Calculated properties

crystal & case & functional & remark & result \\
\hline
defect complex of Sn_Ga and H near the interface of amorphous HfO$_2$ on amorphous InGaZnO$_4$ & 2.4 Å into the a-InGaZnO$_4$ from interface 2 & r²SCAN & one site in one model; this method missed its lab check & O-H bond length (charge state +2) 1.025 Å; harmonic O-H stretch wavenumber (charge state +2) 2536 cm-1; harmonic O-D stretch wavenumber (charge state +2) 1847 cm-1; anharmonic O-D stretch wavenumber (charge state +2) 1483 cm-1 \\
defect complex of C_O and H near the interface of amorphous HfO$_2$ on amorphous InGa$_3$Zn$_2$O$_8$ & 0.1 Å into the a-HfO$_2$ from interface 1 & r²SCAN & one site in one model; the passivant doesn't stay bonded at the defect; this method missed its lab check & O-H bond length (charge state +7) 0.982 Å; harmonic O-H stretch wavenumber (charge state +7) 3361 cm-1; anharmonic O-H stretch wavenumber (charge state +7) 3057 cm-1; harmonic O-D stretch wavenumber (charge state +7) 2447 cm-1; anharmonic O-D stretch wavenumber (charge state +7) 2288 cm-1 \\
Ge on Zn's site with added H near the interface of amorphous HfO2 on amorphous InGaZn4O7 & 1.7 Å into the amorphous InGaZn4O7 from interface 1 & r²SCAN & one site in one model; this method missed its lab check & O-H bond length (charge state +3) 1.002 Å; harmonic O-H stretch wavenumber (charge state +3) 2972 cm-1; anharmonic O-H stretch wavenumber (charge state +3) 2516 cm-1; harmonic O-D stretch wavenumber (charge state +3) 2163 cm-1; anharmonic O-D stretch wavenumber (charge state +3) 1933 cm-1 \\